DFT results

Within r2SCAN with HSE06 band edges, a Br_Sb center in ordered AlSb0.125As0.875 [F-43m, No. 216] (ordered alloy) (remark: such peaks were too low in GaN) is found to have an emission peak if radiative (hole capture at charge 0) of 1.08 eV. Mn on Al's site in rhombohedral LaAlO3 [R-3c] was studied in r2SCAN with HSE06 band edges (remark: such peaks were too low in GaN; this method missed its lab check on levels), where its emission peak if radiative (hole capture at charge 0) equals 1.94 eV. An Al_i center in ordered Mg0.25Zn0.75Se [P-43m, No. 215] (ordered alloy) was studied in r2SCAN with HSE06 band edges (remark: a lower state may be missing; the guest may have taken a host atom's site; such peaks were too low in GaN), where its emission peak if radiative (electron capture at charge +2) equals 0.79 eV. A Pt_Ge center in cristobalite-like GeSe2 [I-42d, No. 122] was studied in r2SCAN+rVV10 with HSE06 band edges (remark: a lower state may be missing; such peaks were too low in GaN), where its emission peak if radiative (electron capture at charge 0) equals 1.12 eV. Fe on Y's site in rhombohedral YOF [R-3m] was studied in r2SCAN with HSE06 band edges (remark: such peaks were too low in GaN; this method missed its lab check on levels), where its emission peak if radiative (hole capture at charge -1) equals 2.75 eV. Within r2SCAN with HSE06 band edges + a polaron self-interaction correction, K on Zn's site in MgZnO2 [Pmc21] (an ordered alloy) (remark: such peaks were too low in GaN; this method missed its lab check on levels) is found to have an emission peak if radiative (electron capture at charge 0) of 1.52 eV. A Mn_Ga center in ordered Ga0.75Al0.25P [P-43m, No. 215] (ordered alloy) was studied in r2SCAN with HSE06 band edges (remark: such peaks were too low in GaN; this method missed its lab check on levels), where its emission peak if radiative (electron capture at charge 0) equals 1.38 eV. Within r2SCAN+rVV10 with HSE06 band edges, a Fe_Ga center in ordered Ga0.5Al0.5Sb [P-4m2, No. 115] (ordered alloy) (remark: such peaks were too low in GaN; this method missed its lab check on levels) is found to have an emission peak if radiative (electron capture at charge 0) of 0.51 eV. Within r2SCAN with HSE06 band edges, interstitial Ru in cubic Sc2O3 [Ia-3] (remark: a lower state may be missing; such peaks were too low in GaN) is found to have an emission peak if radiative (hole capture at charge +1) of 2.53 eV. Within r2SCAN+rVV10 with HSE06 band edges, a Nb_Al center in ordered In0.75Al0.25As [P-43m, No. 215] (ordered alloy) (remark: such peaks were too low in GaN) is found to have an emission peak if radiative (hole capture at charge 0) of 0.45 eV. A Co_Mg center in ordered Mg0.75Cd0.25Te [P-43m, No. 215] (ordered alloy) was studied in r2SCAN+rVV10 with HSE06 band edges (remark: such peaks were too low in GaN; this method missed its lab check on levels), where its emission peak if radiative (hole capture at charge -1) equals 1.96 eV. Within r2SCAN with HSE06 band edges + a polaron self-interaction correction, a Sr_Hf center in ordered Hf0.5Zr0.5O2 [P-1, No. 2] (ordered alloy) (remark: a charge may not be stable; such peaks were too low in GaN) is found to have an emission peak if radiative (electron capture at charge -1) of 2.75 eV.